- WLi6 [Fm-3m, #225]: optB88-vdW (remark: doubtful: a missing or small moment may come from starting with too little spin, or none) B_0 27 GPa
- TaFe3 [Pm-3m]: PBEsol elastic Debye temperature θ_D 392.1 K